Simulation summary

BaSnTe4Tl2 (#121) / r²SCAN / G-modulus 5 GPa / Young's modulus E 14 GPa